Computed values

[r2SCAN] tetragonal AgCd₂AlS₄ (space group I-42m, no. 121): per-atom electron population of the occupied Ag(4d) states = 9.9, occupied Ag 4d band center relative to the valence band maximum = -2.51 eV, per-atom electron population of the occupied Cd(4d) states = 10, occupied Cd 4d band center relative to the valence band maximum = -7.88 eV, per-atom electron population of the occupied Al(3p) states = 1.6, per-atom electron population of the occupied S(3p) states = 5.0
[r2SCAN] Ta6S (space group P-1): per-atom electron population of the occupied Ta(5d) states = 4.0, occupied Ta 5d band centre relative to EF = -2.18 eV, per-atom electron population of the occupied S(3p) states = 4.3, occupied S 3p band centre relative to EF = -6.95 eV
[r2SCAN+U+rVV10] Rb3Cu2Br2Cl5 (space group I4/mmm): per-atom electron population of the occupied Rb(4p) states = 6.0, occupied Rb 4p band centre relative to EF = -9.29 eV, per-atom electron population of the occupied Cu(3d) states = 9.5, occupied Cu 3d band centre relative to EF = -3.37 eV, per-atom electron population of the occupied Br(4p) states = 5.6, occupied Br 4p band centre relative to EF = -1.69 eV
[r2SCAN] tetragonal Nb₂FeRh₉ (space group P4/mmm, no. 123): per-atom electron population of the occupied Nb(4d) states = 4.0, occupied Nb 4d band centre relative to EF = -3.23 eV, per-atom electron population of the occupied Fe(3d) states = 6.4, occupied Fe 3d band centre relative to EF = -3.73 eV, per-atom electron population of the occupied Rh(4d) states = 8.2, occupied Rh 4d band centre relative to EF = -2.95 eV